Ca1 O4 Te1 (P2/c)
functional: PBEsol
average electron effective mass: 0.49 m_e

O4 Sc1 Ta1 (P21/c)
functional: WC
average electron effective mass: 0.64 m_e